{"formula": "Sc3Hf3Hg2PbB8N", "sg": "P3m1", "xc": "r2SCAN", "signed distance to the hull of all other phases (positive above) [meV/atom]": 74, "cohesive energy Ec [eV per atom]": 5.88, "N(EF) [per eV per atom]": 0.23}
{"formula": "(10-17) Ba5Ru2O9I2 surface", "sg": "R-3m", "xc": "r2SCAN+rVV10", "remark": "perhaps lowered by a distortion", "specific surface energy [J/m2]": 0.82}
{"formula": "AgInSiSe4", "sg": "I-4", "case": "B on Si's site", "xc": "r2SCAN, against HSE06's band edges", "acceptor level position above Ev [eV]": 0.66, "deepest defect level measured from the nearest band edge [eV]": 0.66, "photon energy at the acceptor emission maximum [eV]": 0.98, "classical barrier for nonradiative carrier capture [eV]": 0.38}
{"formula": "Ca2BiBr", "sg": "C2/c", "xc": "r2SCAN", "shear modulus G [GPa]": 15, "Young's modulus [GPa]": 38}
{"formula": "Ba2Sr3CaSi2O10", "sg": "Pmc2_1", "xc": "HSE06", "volumetric mass density [g/cc]": 5.02, "signed distance to the hull of all other phases (positive above) [meV/atom]": 36}
{"formula": "Y6Zr3NbSn6 intermetallic", "sg": "P312", "xc": "r2SCAN", "volumetric mass density [g/cc]": 6.59, "signed distance to the hull of all other phases (positive above) [meV/atom]": 37, "cohesive energy Ec [eV per atom]": 4.95, "N(EF) [per eV per atom]": 0.60}
{"formula": "PbY7N7 (lead yttrium nitride)", "sg": "P4/mmm", "xc": "r2SCAN", "volumetric mass density [g/cc]": 6.47, "signed distance to the hull of all other phases (positive above) [meV/atom]": 69, "cohesive energy Ec [eV per atom]": 6.10, "N(EF) [per eV per atom]": 0.06}
{"formula": "Sc3Zr3In2 intermetallic", "sg": "R-3m", "xc": "r2SCAN", "formation energy per atom [eV per atom]": -0.30}
{"formula": "(10-10) Ga4Al2SbAs5 surface", "sg": "P3m1", "xc": "r2SCAN+rVV10", "specific surface energy [J/m2]": 0.72}
{"formula": "TaWCoNiB2", "sg": "Pmn2_1", "xc": "r2SCAN", "volumetric mass density [g/cc]": 13.35, "signed distance to the hull of all other phases (positive above) [meV/atom]": 1, "cohesive energy Ec [eV per atom]": 6.80, "N(EF) [per eV per atom]": 0.23}
{"formula": "(0001) Ti6PoS14 surface", "sg": "R-3", "xc": "r2SCAN+rVV10", "IP [eV]": 6.42}
{"formula": "Cd2I3Br", "sg": "Cmc21", "xc": "HSE06", "cell volume per atom [Å^3/atom]": 50.0}